With r2SCAN+rVV10, we obtain for a 4-atom Mo cluster on α-cristobalite SiO2(101) with 4.9 F per nm² (remark: this method missed its lab check; reactions weren't searched for, so a lower one may exist) an energy of a form that breaks surface bonds, relative to the lowest intact form of -0.55 eV.
Calculations on a 6-atom Pt cluster on CH3-terminated Si(111), with one CH3 per top-layer Si atom with r2SCAN+rVV10 (remark: this method missed its lab check; reactions weren't searched for, so a lower one may exist) yield an energy of a form that breaks surface bonds, relative to the lowest intact form of -1.06 eV.
Calculations on a 3-atom Ta cluster on bare cubic TaN(100), distorted with PBEsol (remark: a soft, vacancy-free slab, unlike the real crystal; the same calculation in r2SCAN+rVV10 missed its lab check; reactions weren't searched for, so a lower one may exist) yield an energy of a form that breaks surface bonds, relative to the lowest intact form of -0.51 eV.
With r2SCAN+rVV10, we obtain for Ru_4 cluster on the clean GaN(10-10) surface (remark: this method missed its lab check; reactions weren't searched for, so a lower one may exist) an energy of a form that breaks surface bonds, relative to the lowest intact form of 0.03 eV.
With PBEsol, we obtain for Co_2 cluster on the clean RuO2(110) surface (remark: the slab's magnetism may be an artefact; the same calculation in r2SCAN+rVV10 missed its lab check; reactions weren't searched for, so a lower one may exist) an energy of a form that breaks surface bonds, relative to the lowest intact form of -0.53 eV.